According to PET-OMat-S (machine-learned potential), HgZnTe2 in P3m1 (+1.5% uniaxial strain along [0001]) has a volume of 33 Å³ per atom.
According to rev-vdW-DF2, ordered AlTe0.5Se0.5 in R3m has an elastic constant C13 of 11.20 GPa, an elastic constant C33 of 35.52 GPa, an elastic constant C44 of 8.81 GPa and a Poisson's ratio (Hill average) of 0.254.
According to MACE-MPA-0 (machine-learned potential), MgGeN2 in R3m (+1.5% biaxial strain in the (0001) plane, other dimensions held) (remark: without LO-TO splitting) has a highest zone-center phonon frequency of 765 cm⁻¹.
According to DFT-HSE06, ordered Mg2Hf0.5Ti0.5Se4 in P2221 has a calculated band gap of 1.6 eV.